## isolated Zn adatom at the A step of stepped Pd(111) (square microfacet)
transition-state theory on r2SCAN+rVV10 with PBEsol's prefactor results
remark: this method missed its lab check on barriers; the slab's magnetism may be an artefact
rate per path of descending the step by a hop (25 °C): 220000 s⁻¹
rate per path of descending the step by a hop (100 °C): 5.8e+06 s⁻¹
rate per path of descending the step by a hop (250 °C): 2.3e+08 s⁻¹
rate per path of descending the step by a hop (400 °C): 1.8e+09 s⁻¹